Calculated properties

* skutterudite PrFe4Sb12, (110) slab, terminated by 2 Sb, with Fe2Sb2 beneath: r²SCAN E_vac − EF 4.60 eV